Computed values

compound & symmetry & functional & result \\
\hline
AlAu6Ga2 & C2/m, No. 12 & DFT (r2SCAN) & n(Au 5d) per atom summed over filled states 9.7; occupied Au 5d band center relative to the Fermi level -4.81 eV; n(Ga 4s) per atom summed over filled states 1.4; occupied Ga 4s band center relative to the Fermi level -6.45 eV; n(Ga 4p) per atom summed over filled states 2.2; occupied Ga 4p band center relative to the Fermi level -4.26 eV \\
MgAl2 & I41/amd & DFT (r2SCAN) & ΔHf 0.0 eV per atom \\